* GaB₂P₃ in P3m1, #156: SevenNet-0 (machine-learned potential) bulk modulus 119 GPa
* AlZnCu₄ in C2/m, #12: r2SCAN (remark: doubtful: it relaxed to a cell whose proportions differ from the given one's by over 8%) bulk modulus 145 GPa
* HfMgO₃ in R3c, #161: r2SCAN bulk modulus 179 GPa
* Ir₂BaAs₂ in I4/mmm, #139: HSE06 bulk modulus 96 GPa
* Hg₂Mg₂S₂SeTe in Cm, #8: SG4 bulk modulus 48 GPa
* Cs2RbMg3H9 in R-3m: PBEsol bulk modulus 25 GPa
* Hg₂ZnTe₃ in I4̄m2, #119: PET-MAD-S 1.6 (machine-learned potential) bulk modulus 42 GPa
* PbMg₂GeAs₄ in I4̄, #82: PBEsol bulk modulus 51 GPa
* Hg₂MgSe₂Te in Cm, #8: PET-OMat-S (machine-learned potential) bulk modulus 39 GPa
* YGeS in P4/nmm, #129: MACE-MPA-0 (machine-learned potential) bulk modulus 68 GPa
* VB₃ in R3̄m, #166: r2SCAN bulk modulus 230 GPa
* Ag₃W in Pmmm, #47: HSE06 bulk modulus 134 GPa